CrFe2ZnN (space group P4/mmm)
functional: r2SCAN+SOC
mean density of states in a window of roughly ±0.2 eV centred on EF: 0.770 states/eV per atom
largest on-site spin moment: 2.316 Bohr magnetons
magnitude of the largest atomic orbital magnetic moment: 0.052 Bohr magnetons

Ti₄PtCu (space group P4/mmm)
functional: BEEF-vdW
mean density of states in a window of roughly ±0.2 eV centred on EF: 0.732 states/eV per atom

Ni₂Al (space group P6̄2m)
functional: N12
mean density of states in a window of roughly ±0.2 eV centred on EF: 0.595 states/eV per atom

IrPdCuAl (space group F4̄3m), under uniaxial strain of +1% in the [110] direction
functional: LDA (VWN)
mean density of states in a window of roughly ±0.2 eV centred on EF: 0.376 states/eV per atom
average Fermi velocity: 5.437 10⁵ m/s

VTaSi (space group P4/nmm), keeping the HfTaSi lattice
functional: SCAN
mean density of states in a window of roughly ±0.2 eV centred on EF: 0.836 states/eV per atom

AgCu₅ (space group P4/mmm), uniaxial strain ∥ [110]: +1.5%, transverse dimensions constant
functional: DFT-LDA
mean density of states in a window of roughly ±0.2 eV centred on EF: 0.292 states/eV per atom
strain energy: 1.786 meV atom⁻¹
tension-positive uniaxial stress: 3.442 GPa

YNiCuZn (space group R3m)
functional: r2SCAN+rVV10
mean density of states in a window of roughly ±0.2 eV centred on EF: 0.539 states/eV per atom
average Fermi velocity: 5.507 10⁵ m/s
directionally averaged bare plasma frequency: 5.650 eV
ab-plane unscreened plasma frequency: 6.325 eV
c-axis Drude plasma frequency: 3.969 eV
mean ρ0 × λ over crystal directions: 9.903 10⁻¹⁶ Ω m²

body-centered cubic niobium, biaxially strained by +2% in the (001) plane, cell otherwise fixed
functional: vdW-DF-cx
mean density of states in a window of roughly ±0.2 eV centred on EF: 1.602 states/eV per atom
average Fermi velocity: 5.346 10⁵ m/s
strain energy: 18.34 meV atom⁻¹
average in-plane stress (tensile positive): 7.380 GPa